Simulation summary

crystal	symmetry	theory	volume [Å³ per atom]
LaLuO3	P3m1	GGA-PBEsol	14.3